First-principles data

CoPt3, (111) film, about 11 Å thick, with Zn for the outermost Co by PBEsol -> electronic DOS in a window of about ±0.2 eV centered on the Fermi energy 1.284 states/eV per atom, spin polarisation of the electronic states near the Fermi level -30.74 %, maximum local spin moment 2.004 Bohr magnetons